Computed values

triclinic ordered BiI2.5Br0.5 [P1] by HSE06+D3(BJ) -> calculated bandgap 3.0 eV
Ti5MnRh4 [P4/mmm], (101) surface, 5.8 Å film by PBEsol -> surface energy 2.7 J/m^2
monoclinic NbSr2N3 [C2/c] by r2SCAN+SOC (remark: doubtful: it includes the strain energy of another functional's geometry) -> ΔHf -1.3 eV/atom
Hf3Nb3TiC7 [Cm], neutral Nb vacancy (site 2 of 3), 42-atom cell by r2SCAN -> mean outward relaxation of the nearest neighbours around the defect 0.078 angstrom, largest displacement of a host atom 0.098 angstrom
orthorhombic ZnRu6Ti5 [Immm], point defect V_Ru^× (next to 6 Ru, 6 Ti and 2 Zn), supercell size: 24 atoms, reference: pure elements by PBEsol -> defect formation enthalpy ΔHf 2.1 eV
monoclinic GaCsSe2 [C2], point defect P_Se (6-fold site), 1/16 substitution by PBEsol -> unit-cell parameter a 12.79 angstrom, b-axis lattice constant 7.564 angstrom, lattice parameter c 6.251 angstrom, average nearest-neighbor distance at the 2-coordinate dopant site 2.352 angstrom, ΔV/V (per-atom volumes) -0.451 %
8H-SiC [P63mc], Ir substituting for Si (site 3 of 4), 12.5% Ir by LDA (remark: doubtful) -> net μ_spin per cell 0.071 Bohr magnetons, maximum local spin moment 0.052 Bohr magnetons
Mg3Ga [Pm-3m] by PET-OMat-S (machine-learned potential) -> average volume per atom 20 A^3/atom
rhombohedral Al2Bi2SrO7 [R32], point defect Sn_Bi, 1/8 substitution by PBEsol -> net μ_spin per cell 1 Bohr magnetons, maximum local spin moment 0.115 Bohr magnetons
In4GaAs5 [I-4], (100) surface, 9.5 Å film by r2SCAN -> VBM depth below vacuum 4.8 eV
tetragonal InAgCs2Cl6 [I4/mmm], point defect Te_Cl, 1/18 substitution by PBEsol -> substitution energy E_sub 3.1 eV
rhombohedral Zn2SbNi3O8 [R-3m], point defect Ga_Zn, 1/4 substitution by HSE06 (remark: not the ground state; doubtful: it includes the strain energy of another functional's geometry) -> substitution energy E_sub -1.8 eV
monoclinic AlCsTe2 [C2/c] by HSE06 -> average volume per atom 43 A^3/atom
SrPd6In6 [C2/m], neutral Pd interstitial, 26-atom cell by AM05 -> density of states N(E) averaged over approximately EF ± 0.4 eV 0.440 states/eV per atom
orthorhombic Cu4MgCa2Si3 [C222] by PBEsol -> density of states N(E) averaged over approximately EF ± 0.4 eV 0.407 states/eV per atom
orthorhombic ordered Rb0.5K0.5C(010) surface [Pnma], film 8.6 angstroms in thickness by SCAN+rVV10 -> calculated bandgap 3.1 eV
cubic AuNi3O [Pm-3m], point defect N_O, 1/7 substitution by HSE06 -> substitution energy E_sub 0.9 eV
tetragonal PdCoZr4(101) surface [P4/mcc], film 6.2 angstroms in thickness by r2SCAN -> work function φ 3.6 eV
ThCr2Si2-type Co2LaP2(101) surface, film 10.6 angstroms in thickness by LDA -> work function φ 4.7 eV
Ba2UCuO6 [I4/m], (100) surface, 8.5 Å film by PBEsol -> VBM depth below vacuum 4.4 eV
tetragonal Cu4PtRh [P4/mmm] by PET-OMat-S (machine-learned potential) -> ΔHf 0.0 eV/atom
tetragonal ordered Mg0.5Zn0.5O(001) surface [I41/amd], film 10.6 angstroms in thickness by SCAN -> VBM depth below vacuum 4.6 eV
trigonal HgTe [P3221], point defect Co_Hg, 1/12 substitution by r2SCAN -> net μ_spin per cell 3 Bohr magnetons, maximum local spin moment 2.364 Bohr magnetons
monoclinic NbTe4 [C2/c], point defect Sn_Nb, 1/6 substitution by HSE06 -> calculated energy gap between occupied and unoccupied states 0.000 eV
Hf2ZrNi4Si4 [Immm] by PET-OMat-S (machine-learned potential) -> average volume per atom 14 A^3/atom
monoclinic CaRb2Br4 [C2/m], point defect Te_Br (next to 2 Ca), 1/20 substitution by PBEsol (remark: doubtful: two programs disagree under PBEsol) -> maximum local spin moment 0.579 Bohr magnetons
cubic CuCo7 [Fm-3m], point defect Ag_Cu, 1/4 substitution by PBEsol -> unit-cell parameter a 6.992 angstrom, average nearest-neighbor distance at the 12-coordinate dopant site 2.528 angstrom, ΔV/V (per-atom volumes) 1.593 %
Ru2AgNi3 [Pm] by PBEsol+DMFT -> calculated bandgap 0.0 eV
tetragonal Al4ZnNi(110) surface [I41/amd], film 4.1 angstroms in thickness by LDA (remark: doubtful: it includes the strain energy of another functional's geometry) -> surface energy 1.5 J/m^2
monoclinic ZnCd5S6 [Pm], point defect V_Cd^× (site 2 of 5), 24-atom supercell by r2SCAN+D3(BJ) (remark: doubtful: the moment doesn't fit the electron count, so bands are partly filled on this k-mesh) -> net μ_spin per cell 1.65 Bohr magnetons, maximum local spin moment 0.357 Bohr magnetons
orthorhombic MoVSi2Ge2 [Aem2] by LDA -> ΔHf -0.3 eV/atom
La2PbTiO6 [R3], N substituting for O (site 1 of 2), 1 in 24 by r2SCAN -> net μ_spin per cell 0.999 Bohr magnetons, maximum local spin moment 0.245 Bohr magnetons